First-principles data

With r²SCAN with HSE06's shift, we obtain for amorphous In73Ga27 oxide (remark: a learned potential made the glass) a refractive index at 633 nm of 2.080.
With r²SCAN with HSE06's shift, we obtain for amorphous Al39Zn38B23 oxide (remark: a learned potential made the glass) a refractive index at 633 nm of 1.703.